Calculated properties

With PBE0-D3(BJ)/SMD//B3LYP-D4 with no outer waters and a literature proton hydration energy, we obtain for the formation of neutral [Hg(CH₂N₅)(OH)(H₂O)] plus H₂O and H⁺ from the [Hg(CH₃N₅)(OH)(H₂O)₂]⁺ cation in water (ligand, in any protonation state: 5-aminotetrazolate) (remark: the same calculation in ωB97M-V/SMD missed its lab check; the method's mean absolute error on like measurements is 4.1 log units) a −log₁₀ K_a (T = 25 °C) of 1.3. Calculations on a C atom (in C6H5CoO; bonded to O and Co, and to 3 Ni of the surface) of the adsorbed product of the step CoCp(CO)2 → Co(C5H5)(CO)* + CO* on clean Ni(111) surface (coverage 1.20 × 10¹⁴ cm⁻²) with r2SCAN ΔSCF on r2SCAN+rVV10 geometries (remark: not checked against measurements; the product may have lower forms) yield a C 1s binding energy plus the adsorbate-free surface's work function, minus the 1s binding energy of C bonded to O and Co in gas-phase CoCp(CO)2 of -2.69 eV, an initial-state part of the C 1s shift (relative to C bonded to O and Co in gaseous CoCp(CO)2, after adding the adsorbate-free surface's work function) of 0.54 eV and a final-state (screening) part of the C 1s shift (relative to C bonded to O and Co in gaseous CoCp(CO)2, after adding the adsorbate-free surface's work function) of -3.23 eV. Calculations on the reaction O-TaCl3(OH)* + H2O → O-TaCl2(OH)2* + HCl (co-reactant's ligand exchange; following O-H* + TaCl5 → O-TaCl4* + HCl and then O-TaCl4* + H2O → O-TaCl3(OH)* + HCl; the grafted Ta is bonded to one O and one OH of the surface) on α-cristobalite SiO₂(101) with a single-silanol density of 4.9 nm⁻² (lateral cell size 1.63 nm²) with RPBE//r2SCAN+rVV10 (remark: not checked against measurements; includes a rearrangement of the surface) yield an E(pre-reaction complex) − E(surface) − E(gas-phase reactant) of -0.64 eV. With r2SCAN+rVV10//rev-vdW-DF2, we obtain for the reaction PtCl₂(CO)₂* → PtCl(CO)₂* + Cl* on Si-terminated PtSi(011) (axes b < a < c) precovered with 5.7 I per nm² (lateral cell area: 1.58 nm²) (remark: the same calculation in rev-vdW-DF2 missed its lab check on clean surfaces' barriers; the barrier may be far too high, as the top wasn't joined to the reactant; any barrier to entering the layer is left out; no saddle, as the path falls straight to the products) a peak energy of the proposed reaction pathway with respect to the gaseous reactant of 0.08 eV. Calculations on a surface Hf atom (bonded to 5 O and F, and to F of the adsorbate; 3.2 Å below the adsorbate-free surface's top heavy atom) beside reacted F2 (split into 2 × F (on Hf)) on amorphous HfO₂ surface with F at an areal density of 6.7 atoms/nm² (coverage 0.84 × 10¹⁴ cm⁻²) with HSE06 ΔSCF on r2SCAN+rVV10 geometries (remark: its lab check passed, but had no case like this; one small patch, and a learned potential made the glass; the surface is metastable, as it has a lower form; other products may be lower; less sure for a transition metal in a compound) yield a Hf 4f7/2 binding energy shift relative to the substrate peak of 0.34 eV. Calculations on WF₆ on hydroxylated α-Al₂O₃(1-102) (4.1 terminal OH, 4.1 bridging OH per nm²) (molecularly adsorbed at 0.82 per nm²) with rev-vdW-DF2//r2SCAN+rVV10 (remark: not checked against measurements; a bond of the surface opens) yield an adsorbate binding energy E_b (more negative = stronger binding) of -2.10 eV. With binary-encounter-Bethe (BEB) theory on G0W0 levels//ωB97X-D3(BJ), we obtain for gaseous Mo(NtBu)2Br2 (name: dibromobis(tert-butylimido)molybdenum) (remark: not checked against measurements) a total electron ionization cross section at 70 eV of 40.9 Å², a total electron ionization cross section at 100 eV of 39.4 Å², a total electron ionization cross section at 200 eV of 30.8 Å², a total electron ionization cross section at 500 eV of 17.8 Å² and a total electron ionization cross section at 1000 eV of 10.8 Å². Calculations on Pd at the Zr position in monoclinic ZrO₂ (P2₁/c) (charge -3, spin 1/2, about C1 symmetry, nucleus: Zr with 7 O at 1.96 to 2.31 Å, 3.69 Å from the atom with the most spin) with r2SCAN on HSE06 geometries yield a Voronoi spin population of the atom of 0.011 electrons. Calculations on the band of the symmetric Hf-N stretch of N bonded to two C and Hf (mixed with the rock of CH3 bonded to N; symmetric N-C stretch of CH3 bonded to N; one mode per cell) at the reacting site after the step O-H* + Hf(NMe2)4 → O-Hf(NMe2)3* + HNMe2 on AlN(10-10) slab with a single H adsorbed on every top-layer N and a single OH on every top-layer Al (A_cell = 0.9 nm²) with rev-vdW-DF2 (remark: not checked against measurements; the product may have lower forms) yield an IR band intensity per simulation cell (electric field along the surface normal) of 4.9 km/mol. With r2SCAN-D4/SMD//B3LYP-D4, we obtain for Nb–O bond cleavage in NbO(OH)₂-ONbO(OH)₂ (a cluster model of Nb₂O₅) by H₂O₂ in aqueous solution with the reagent's O–O bond left intact (3 additional explicit water molecules, 1 M etchant, pathway in which the metal first binds the incoming group) (remark: this method missed its lab check; includes the metal's uptake of water; the metal may hold too few waters; forms with a further bridge, which can be much lower, were left out) a Gibbs energy ΔG at 25 °C of the third intermediate referenced to the separated reactants (uncleaved bond, new ligand other than water at the metal centre) of -61.8 kJ mol⁻¹ and a ΔG_PC relative to isolated reactants (T = 25 °C) of -36.7 kJ mol⁻¹. With HSE06-D3//r2SCAN+rVV10, we obtain for dicobalt hexacarbonyl tert-butylacetylene adsorbed on bare hexagonal La2O3(0001) (coverage 0.83 per nm², intact) (remark: not checked against measurements) an adsorbate binding energy E_b (more negative = stronger binding) of -2.14 eV. Calculations on Os at the Si position in 4H-SiC (4H polytype, charge -1, spin 1/2, on the hexagonal site of Si, about Cs symmetry, nucleus: Si with 4 C at 1.88 to 1.90 Å, 3.09 Å from the atom with the most spin, mean of 2 alike) with HSE06 (remark: the isotropic part lacks core polarization) yield an isotropic hyperfine interaction with the ²⁹Si nucleus of -14.0 MHz and an A_dip(²⁹Si) (A∥ = A_iso + 2A_dip) of -0.91 MHz. Calculations on substitutional Li in cubic diamond (C) (charge +1, spin 1, about C3v symmetry, nucleus: C with 3 C at 1.47 to 1.52 Å and 1 Li at 1.73 Å, with the most spin, mean of 3 alike) with HSE06 (remark: may be spin-contaminated) yield a principal ¹³C hyperfine coupling constant of smallest magnitude of 10.7 MHz, an intermediate-magnitude principal value of the ¹³C hyperfine tensor of 11.5 MHz, an A(¹³C) principal value (largest in magnitude) of 105 MHz and a core spin-polarisation contribution to the ¹³C Fermi contact term of -36.5 MHz. Calculations on an O atom (bonded to 3 In and 1 Ga; 3.18 Å from the defect) at an O vacancy (charge 0; the missing O was bonded to 1 In, 1 Ga and 2 Zn; nearest metals In at 1.7 Å, Zn at 1.9 Å, Zn at 2.2 Å, Ga at 2.6 Å and In at 3.6 Å) in non-crystalline In–Ga–Zn oxide with [In]:[Ga]:[Zn] = 3:2:1 with r2SCAN (remark: such values missed their lab check; a learned potential made the glass; includes a lasting rearrangement of the glass) yield a ¹⁷O quadrupole coupling constant (C_Q) of 3.01 MHz and a η (EFG) of 0.65. Calculations on Os at the Si position in cubic RuSi (Pm-3m) with PBEsol on r2SCAN geometries (remark: not checked against measurements; may not be converged with the cell's size) yield a dissolution energy of Os with elemental bulk Os and Si as reference states of 4.26 eV. Calculations on SiH₃Cl adsorbed on a silicon-terminated Mo₃Si(110) slab precovered with 8.9 chlorine atoms per nm² (lateral cell area: 1.35 nm²) with r2SCAN+rVV10//rev-vdW-DF2 (remark: the same calculation in rev-vdW-DF2 missed its lab check on clean surfaces) yield an adsorption energy ΔE_ads (exothermic negative) of -0.33 eV. Calculations on gaseous SiO2 (name: silicon dioxide) with binary-encounter-Bethe (BEB) theory on G0W0 levels//ωB97X-D3(BJ) (remark: not checked against measurements) yield a total electron ionization cross section at 15 eV of 0.348 Å², a total electron ionization cross section at 20 eV of 1.61 Å², a total electron ionization cross section at 30 eV of 3.41 Å², a total electron ionization cross section at 50 eV of 5.12 Å², a total electron ionization cross section at 70 eV of 5.65 Å² and a total electron ionization cross section at 100 eV of 5.71 Å². Calculations on the etch step (*Ge)2Ge(OH)2 + HF(g) → (*Ge)GeF(OH)2 + *GeH (HF breaking the Ge-Ge back bond; once the site has reacted with 1 H2O) on Ge(100)-(2×1), with one H on each dimer atom (1.28 nm² cell) with HSE06-D3(BJ)//r2SCAN+rVV10 (remark: r2SCAN+rVV10 missed its lab check on barriers) yield an activation energy from the adsorbed state of 2.06 eV, a transition-state energy relative to the separated reactants of 1.53 eV and a reverse barrier of 1.54 eV. With LAK on r2SCAN geometries, we obtain for a Ga atom (neighbours O at 1.87, 1.89 and 1.90 Å; nearest metal Zn at 2.77 Å; 1.71 Å from the defect) with the most spin in its sphere at an O vacancy holding one H (charge 0; as H on metal; the missing O was bonded to 2 Ga and 1 Zn; nearest metals Ga at 1.7 Å, Ga at 2.0 Å, Zn at 2.1 Å, Zn at 2.5 Å and Zn at 3.4 Å) in amorphous Ga-Zn oxide (Ga:Zn = 1:2) (remark: not checked against measurements; a learned potential made the glass; the isotropic part lacks core polarization; this form is never the stable one in HSE06) an isotropic ⁶⁹Ga hyperfine interaction A_iso of 2223 MHz, a principal value of A(⁶⁹Ga) with the smallest magnitude of 2155 MHz, an intermediate-magnitude principal component of the gallium-69 hyperfine interaction of 2155 MHz and a largest-magnitude principal value of the ⁶⁹Ga hyperfine tensor of 2360 MHz. With HSE06, we obtain for a Ga vacancy near the interface of Si₃N₄ on the polar faces of Al₀.₂₅Ga₀.₇₅N (depth 5.8 Å into Al₀.₂₅Ga₀.₇₅N from interface 1 (metal-face Al₀.₂₅Ga₀.₇₅N(0001)/Si₃N₄ interface), bonded to 4 N) (remark: one site in one model; the defect moves or rebonds away from this site; this method missed its lab check) a Fermi contact coupling of 14N at the atom carrying the most spin, charge state +2 of 55.1 MHz. Calculations on Mo((CH3)3CN)2Cl2 adsorbed on Mo(110) precovered with 5.7 CH3 per nm² (1.75 nm² cell) with rev-vdW-DF2 (remark: this method missed its lab check on clean surfaces; a ligand has nearly left the adsorbed molecule) yield an adsorption energy ΔE_ads (exothermic negative) of -2.47 eV. With RPBE//rev-vdW-DF2, we obtain for the reaction N2H4* → 2 NH2* on Ir(111) precovered with 1.9 hfac per nm² (1.61 nm² cell, hfac: hexafluoroacetylacetonate) (remark: the barrier may be too low, as DFT didn't follow the whole path; the clean surface's cell may differ in width) an E_TS(covered) − E_TS(clean), both relative to the gas phase of 0.13 eV. Calculations on an O vacancy holding one H (charge 0; as H on metal; the missing O was bonded to 2 In and 2 Zn; nearest metals Zn at 2.0 Å, In at 2.1 Å, In at 2.1 Å, Zn at 3.2 Å and Zn at 3.5 Å) in amorphous In-Ga-Zn oxide (In:Ga:Zn = 5:1:3) with r2SCAN (remark: not checked against measurements; a learned potential made the glass; it may ionize in a larger cell; this form is never the stable one in HSE06) yield an In, Ga and H hyperfine-induced ESR width (SD of the full spectrum about its centre) of 354.2 mT, an rms width of the whole ESR spectrum from In, Ga and H hyperfine coupling with the dominant nucleus omitted of 120.1 mT and a PR_spin (fraction of cell, ≈170 atoms) of 0.055. With r2SCAN, we obtain for H diffusion along the Σ9 (114)[1-10] symmetric tilt grain boundary in bcc W (remark: this method missed its lab check) a segregation energy from the energetically most favorable site in bulk tungsten (negative if exothermic) of -1.07 eV. Calculations on interstitial oxygen near the interface between amorphous HfO₂ and the underlying amorphous InGa₃Zn₂O₈ (depth 0.0 Å in amorphous HfO₂ measured from interface 2, 2 O bonds in the +2 charge state, 2 Hf + 1 In + 1 Zn bonds in the -2 charge state) with HSE06 (remark: one site in one model; its depth differs with its charge) yield a total spin magnetic moment (q = +1) of 1 μ_B, a length of the shortest bond formed by the O atom, with O, in the +1 charge state of 1.290 Å, an intrinsic atomic orbital (IAO) partial charge of O in charge state +1 of -0.34 e and a Hirshfeld spin on the main spin-bearing atom, O, q = +1 of 0.48 μ_B. Calculations on an O atom (bonded to 3 Ga; 2.79 Å from the defect) at an O vacancy holding one H (charge -1; as H on metal; the missing O was bonded to 3 Ga; nearest metals Ga at 1.4 Å, Ga at 1.7 Å, Ga at 2.1 Å, Ga at 3.1 Å and Ga at 3.5 Å) in amorphous Ga2O3 with r2SCAN (remark: such values missed their lab check; a learned potential made the glass; metals trap two of the electrons) yield a ¹⁷O quadrupole coupling constant (C_Q) of 6.18 MHz and a η (EFG) of 0.11. Calculations on a Zn atom (bonded to 5 O; 2.51 Å from the defect) at interstitial H (charge +1; as a hydroxyl; nearest metals Zn at 2.5 Å, Zn at 2.5 Å, In at 2.7 Å, In at 2.7 Å and In at 2.8 Å) in amorphous indium-zinc oxide (5:1 In:Zn) with r2SCAN (remark: not checked against measurements; a learned potential made the glass; without the cell's charged background, about 0.2 eV higher per unit of positive charge; with the core hole its sign may differ) yield an initial-state zinc 1s core-electron binding energy minus its mean value in the film without defects of -0.06 eV and a Zn 1s binding energy shift without final-state effects, relative to the same atom in the absence of the defect of -0.13 eV. With rev-vdW-DF2, we obtain for CoCl₂ on Co/Si-terminated CoSi(100) with 8.5 preadsorbed Cl atoms/nm² (lateral cell area: 1.17 nm²) (remark: the surface itself rearranges; the layer rearranges into a higher form than its reference, and a lower one may exist; an adsorbed state may be short-lived) a net atoms-in-molecules (AIM) charge of the adsorbate of -0.49 e, a ΔWF on adsorption of 0.39 eV and a highest-frequency harmonic mode of the adsorbate of 347 cm-1. Calculations on an O vacancy near the interface of SiO2 on Si(001) (model 3) (0.1 Å into the amorphous SiO2 from interface 1, total charge 0, reaction: Si-Si + NH3 → Si-NH2 + H-Si) with r2SCAN + transition-state theory with a kT/h prefactor (remark: one path at one site in one model; the bonds that change differ from those named; not checked against measurements) yield a log10 of the ZPE-corrected forward rate constant in s⁻¹ at 125 °C of -7.2, a log10 of the ZPE-corrected forward rate constant in s⁻¹ at 400 °C of 1.2, a base-10 logarithm of the reverse rate constant (s⁻¹) including zero-point energy at 125 °C of -13.7 and a base-10 logarithm of the reverse rate constant (s⁻¹) including zero-point energy at 400 °C of -2.6. Calculations on the reaction Si3H8* → SiH3SiH2* + SiH3* on Ni/Si-terminated NiSi(111) precovered with 1.9 Me-amd per nm² (1.54 nm² cell, Me-amd: N,N'-dimethylacetamidinate) with RPBE//rev-vdW-DF2 (remark: the layer rearranges into a higher form than its reference, and a lower one may exist; an adsorbed state may be short-lived; it may split as it lands; the search may have missed a lower arrangement of the layer; the barrier may be far too high, as the top wasn't joined to the reactant; no saddle, as the path falls straight to the products; the reactant is unbound in this method, so this means little) yield a proposed-path barrier height above the adsorbed initial state of 0.90 eV. Calculations on a free-standing (-111) slab of monoclinic (P21/c) Hf₀.₅Zr₀.₅O₂ with 6 cation layers (Hf and Zr in alternate planes, bare, doped with 1 Ce for Hf per 44 Å² cell, dopants in the middle layers) with r2SCAN+rVV10 (remark: not checked against measurements; the k-mesh can miss a band edge) yield a higher of the two faces' vacuum levels minus the valence band edge energy of 6.82 eV, a lower of the two faces' vacuum levels minus the valence band edge energy of 6.72 eV, a χ (face with higher E_vac) of 5.01 eV, a χ (surface with lower E_vac) of 4.91 eV and a calculated VBM–CBM gap (counting any surface states) of 1.8 eV. Calculations on interstitial hydrogen in amorphous tin zinc oxide (Sn:Zn = 1:1) (E_F = E_CBM, μ = ½E(H₂)) with HISS (remark: a learned potential made the glass; not checked against measurements) yield a standard deviation over samples of the formation energy at the most stable site, charge +1 of 0.11 eV and a sample-to-sample standard deviation of the defect formation energy at the lowest-energy site (q = -1, only hydride configurations counted at q = -1) of 0.24 eV.